## NH2 on clean RuO2(110), coverage 0.85 per nm², intact
rev-vdW-DF2 results
shortest interfacial N-Ru bond, adsorbate N to substrate Ru: 1.90 Å

## atomic N adsorbed on bare Ru(10-10), coverage 1.09 per nm²
rev-vdW-DF2 results
shortest interfacial N-Ru bond, adsorbate N to substrate Ru: 1.91 Å